Calculations on the gas-phase electron-impact dissociative ionization MoF<sub>3</sub>(NH<sub>2</sub>) + e⁻ → F⁺ + MoF<sub>2</sub>(NH<sub>2</sub>) + 2e⁻ with B2GP-PLYP-D3(BJ)//ωB97X-D3(BJ) (remark: not checked against measurements) yield a reaction threshold energy from thermochemistry at 0 K of 21.94 eV. With ωB97M-V//ωB97X-D3(BJ), we obtain for gas-phase negative ion formation via e⁻ + CHClI<sub>2</sub> → CHClI⁻ + I (remark: not checked against measurements) a reaction threshold energy from thermochemistry at 0 K of 0.16 eV. With PBE0-D3(BJ)//ωB97X-D3(BJ), we obtain for the electron-impact fragmentation of OsH<sub>3</sub> gas into the cation OsH<sub>2</sub>⁺ and the atomic anion H⁻ (remark: not checked against measurements) a reaction threshold energy from thermochemistry at 0 K of 10.66 eV. Calculations on the gas-phase dissociative electron attachment e⁻ + TeCl(NEtMe) → TeCl⁻ + NEtMe with r²SCAN-D4//ωB97X-D3(BJ) (remark: not checked against measurements) yield a reaction threshold energy from thermochemistry at 0 K of -0.46 eV. Calculations on the gas-phase dissociative ionization e⁻ + AsCl2(SMe) → AsCl(SMe) + Cl⁺ + 2 e⁻ with ωB97M-V//ωB97X-D3(BJ) (remark: not checked against measurements) yield a reaction threshold energy from thermochemistry at 0 K of 16.18 eV. Calculations on the gas-phase dissociative ionization e⁻ + AcOMe → CH3OC(O)CH2 + H⁺ + 2 e⁻ (parent molecule: methyl acetate) with ωB97M-V//ωB97X-D3(BJ) yield a reaction threshold energy from thermochemistry at 0 K of 17.63 eV. Calculations on the gas-phase dissociative ionization e⁻ + Co(C2Me2)(CO)(NO) → Co(C2Me2)(NO) + CO⁺ + 2 e⁻ (C2Me2: 2-butyne) with ωB97M-V//ωB97X-D3(BJ) (remark: not checked against measurements; spin-contaminated) yield a reaction threshold energy from thermochemistry at 0 K of 15.29 eV. With r²SCAN-D4//ωB97X-D3(BJ), we obtain for the gas-phase dissociative electron attachment e⁻ + AlMe(acac) → Al(acac) + CH3⁻ (acac: acetylacetonato) (remark: not checked against measurements) a reaction threshold energy from thermochemistry at 0 K of 2.17 eV. With B2GP-PLYP-D3(BJ)//ωB97X-D3(BJ), we obtain for the gas-phase dissociative electron attachment e⁻ + GeCl3(OPh) → GeCl2(OPh) + Cl⁻ (remark: not checked against measurements) a reaction threshold energy from thermochemistry at 0 K of 0.33 eV. With r²SCAN-D4//ωB97X-D3(BJ), we obtain for the gas-phase dissociative electron attachment e⁻ + ScHEt2 → ScEt2 + H⁻ (remark: not checked against measurements) a reaction threshold energy from thermochemistry at 0 K of 2.52 eV. Calculations on the gas-phase dissociative ionization e⁻ + W(O)Me → WO⁺ + CH3 + 2 e⁻ with PBE0-D3(BJ)//ωB97X-D3(BJ) (remark: not checked against measurements) yield a reaction threshold energy from thermochemistry at 0 K of 10.66 eV. Calculations on the gas-phase dissociative ionization e⁻ + CoCp(PH3) → CoCp⁺ + PH3 + 2 e⁻ with B2GP-PLYP-D3(BJ)//ωB97X-D3(BJ) (remark: not checked against measurements) yield a reaction threshold energy from thermochemistry at 0 K of 8.77 eV. Calculations on the gas-phase dissociative ionization e⁻ + GaMe(OMe) → GaMe⁺ + OCH3 + 2 e⁻ with PBE0-D3(BJ)//ωB97X-D3(BJ) (remark: not checked against measurements) yield a reaction threshold energy from thermochemistry at 0 K of 9.95 eV. Calculations on H-atom loss on electron ionization of gaseous LaH<sub>2</sub>(NH<sub>2</sub>) (products: LaH(NH<sub>2</sub>)⁺ + H + 2 e⁻) with CCSD(T)//ωB97X-D3(BJ) (remark: not checked against measurements) yield a reaction threshold energy from thermochemistry at 0 K of 8.10 eV. Calculations on the gas-phase ion-pair formation e⁻ + NEt3 → CH3CHN(CH2CH3)2⁺ + H⁻ + e⁻ (parent molecule: triethylamine) with B2GP-PLYP-D3(BJ)//ωB97X-D3(BJ) (remark: not checked against measurements) yield a reaction threshold energy from thermochemistry at 0 K of 8.03 eV. With B2GP-PLYP-D3(BJ)//ωB97X-D3(BJ), we obtain for the gas-phase dissociative ionization e⁻ + CNMe → NMe⁺ (rearranged) + C + 2 e⁻ (parent molecule: methyl isocyanide) (remark: this method's mean absolute error is over its lab check's limit) a reaction threshold energy from thermochemistry at 0 K of 16.30 eV. With ωB97M-V//ωB97X-D3(BJ), we obtain for the gas-phase dissociative electron attachment e⁻ + V(SiH3)Cl3 → V(SiH3)Cl2 + Cl⁻ (remark: not checked against measurements; unsure, as CCSD(T) disagrees) a reaction threshold energy from thermochemistry at 0 K of -0.25 eV. With PBE0-D3(BJ)//ωB97X-D3(BJ), we obtain for the gas-phase dissociative ionization e⁻ + WOF2 → WOF + F⁺ + 2 e⁻ (remark: not checked against measurements) a reaction threshold energy from thermochemistry at 0 K of 23.31 eV. With B2GP-PLYP-D3(BJ)//ωB97X-D3(BJ), we obtain for the gas-phase electron-impact dissociative ionization MoOCl<sub>4</sub> + e⁻ → Cl⁺ + MoOCl<sub>3</sub> + 2e⁻ (remark: not checked against measurements) a reaction threshold energy from thermochemistry at 0 K of 15.10 eV. Calculations on the gas-phase dissociative electron attachment e⁻ + MgH(NMe2) → MgH⁻ + NMe2 with CCSD(T)//ωB97X-D3(BJ) (remark: not checked against measurements) yield a reaction threshold energy from thermochemistry at 0 K of 2.15 eV. With PBE0-D3(BJ)//ωB97X-D3(BJ), we obtain for the gas-phase dissociative ionization e⁻ + SiCl(OMe) → SiCl + OCH3⁺ (rearranged) + 2 e⁻ (remark: not checked against measurements) a reaction threshold energy from thermochemistry at 0 K of 11.92 eV. Calculations on gas-phase negative ion formation via e⁻ + ZrF<sub>3</sub>Cl → ZrF<sub>2</sub>Cl + F⁻ with CCSD(T)//ωB97X-D3(BJ) (remark: not checked against measurements) yield a reaction threshold energy from thermochemistry at 0 K of 3.32 eV. Calculations on the gas-phase electron-impact dissociative ionization TeHCl + e⁻ → Cl⁺ + TeH + 2e⁻ with ωB97M-V//ωB97X-D3(BJ) (remark: not checked against measurements) yield a reaction threshold energy from thermochemistry at 0 K of 15.45 eV. With r²SCAN-D4//ωB97X-D3(BJ), we obtain for the gas-phase dissociative electron attachment e⁻ + HfF3(NMe2) → HfF3⁻ + NMe2 (remark: not checked against measurements) a reaction threshold energy from thermochemistry at 0 K of 2.88 eV.